Calculated properties

WS2, atomically thin sheet, both in-plane lattice constants changed by -1% by PBEsol → strain-induced change in total energy 3.659 meV atom⁻¹, mean in-plane 2D stress (positive = tensile) -1.937 N/m
orthorhombic CsBaBr3 [Pnma, No. 62] by LAK → hole effective mass (harmonic mean over directions) 1.842 m0